Compound & Space group & Method & Remark & Result \\
\hline
Na$_2$Sr$_4$(O$_2$)$_5$ & C2/m, monoclinic & hybrid DFT (HSE06) & - & calculated minimum direct band gap 4.80 eV; calculated E$_g$^SOC 4.56 eV \\
Al$_3$VO$_6$ & R3, rhombohedral & hybrid DFT (HSE06) & - & calculated minimum direct band gap 3.41 eV; calculated density 4.26 g/cm^3; energy above the convex hull of competing phases 28 meV atom⁻¹ \\
SrDy2Al2O7 & I4/mmm & hybrid DFT (HSE06) & 4f levels left out & calculated minimum direct band gap 5.96 eV; calculated E$_g$^SOC 5.51 eV \\
Hf$_3$Ni$_3$Sb$_4$ & I-43d, cubic & hybrid DFT (HSE06) & - & calculated minimum direct band gap 1.01 eV \\
ordered MgTe$_{0.2}$Se$_{0.6}$S$_{0.2}$ & R3m, rhombohedral & HSE06+D3 & - & calculated minimum direct band gap 2.21 eV; calculated E$_g$^SOC 0.75 eV; calculated density 4.34 g/cm^3; energy above the convex hull of competing phases 37 meV atom⁻¹ \\
MgAl$_2$GeO$_6$ & R-3, rhombohedral & hybrid DFT (HSE06) & - & calculated minimum direct band gap 5.10 eV; calculated E$_g$^SOC 5.08 eV \\
orthorhombic aluminum molybdate & - & hybrid DFT (HSE06) & - & calculated minimum direct band gap 5.32 eV; calculated E$_g$^SOC 5.27 eV \\
AgMgBeAlTe4 & I-4 & hybrid DFT (HSE06) & - & calculated minimum direct band gap 2.82 eV \\
BeZnP$_4$ & P2$_1$/c, monoclinic & hybrid DFT (HSE06) & - & calculated minimum direct band gap 2.03 eV \\
Sr$_3$SbBr$_3$ & I4$_1$32, cubic & hybrid DFT (HSE06) & - & calculated minimum direct band gap 2.36 eV \\
ordered MgIn$_{0.75}$Al$_{1.25}$S$_4$ & P-1, triclinic & hybrid DFT (HSE06) & - & calculated minimum direct band gap 3.22 eV; calculated E$_g$^SOC 3.22 eV \\
Ag$_2$MgSn$_2$Cl$_8$ & P-1, triclinic & hybrid DFT (HSE06) & - & calculated minimum direct band gap 4.04 eV \\